We ran DFT (PBEsol) on MgMnSe2 (P-4m2) and found that its net magnetization is 1.25 μB/atom.
We ran DFT-LDA on a neutral Si antisite on the C site (Si_{C}) (site 4 of 4) in triclinic GeSiC (P1) (48-atom supercell, referenced to the pure elements) (remark: doubtful: it includes the strain energy of another functional's geometry) and found that its defect formation enthalpy ΔHf is -1.34 eV.
We ran PET-OMat-S (machine-learned potential) on BaAg3In (I4mm) and found that its E_f is -0.24 eV/atom.
When monoclinic VCr3Mo2Ge2 (vanadium chromium molybdenum germanide) (C2) is calculated with HSE06 hybrid DFT, the density of states within about 0.4 eV of the Fermi energy is 0.464 states/eV per atom.